Simulation summary

Formula	Symmetry	Functional	Remark	Longitudinal sound velocity v_l (polycrystalline) [km/s]	Transverse acoustic velocity v_T in polycrystalline form [km/s]	Elastic Debye temperature θ_D [K]
LuScZnIn	I4/mmm	DFT (PBEsol)	-	4.009	2.223	267.8
MnNi3S4	P-43m	PET-OMat-S (machine-learned potential)	-	4.239	2.232	288.0
InGaAs2O8	Immm	DFT (PBEsol)	-	7.059	3.806	579.4
Cs2SrCdBr6	Fm-3m	PET-MAD-S 1.6 (machine-learned potential)	-	2.914	1.538	152.5
Fe2Pt3Ni	C2/m	DFT (PBEsol)	-	4.827	2.532	356.2
BaCaZnMg	F-43m	PET-OMat-S (machine-learned potential)	-	3.183	1.794	186.0
Ta3WNi2	Fmm2	DFT (PBEsol)	-	5.096	2.733	369.6
GdIr	P6_3/mmc	DFT (PBEsol)	-	3.449	1.582	188.3
TiRu7	Fm-3m	DFT (PBEsol)	-	6.749	3.757	522.5
Sr2AuP	Fm-3m	PET-OMat-S (machine-learned potential)	-	3.448	1.912	211.1
Mg6HfO8	Fm-3m	MACE-MPA-0 (machine-learned potential)	-	7.170	4.279	637.3
CsK2Ac3Te6	C2/m	DFT (PBEsol)	-	2.796	1.576	150.4
Au4S4I3Br	P1	rVV10	doubtful: it relaxed to a cell whose proportions differ from the given one's by over 8%	2.498	1.349	147.2
HfCu3	Pm-3m	SevenNet-0 (machine-learned potential)	-	3.482	1.477	203.2
PdAlSn	F-43m	PET-OMAD-S (machine-learned potential)	-	4.413	2.124	264.9
La2TeSeO6F2	P1	DFT (PBEsol)	-	3.271	1.843	228.7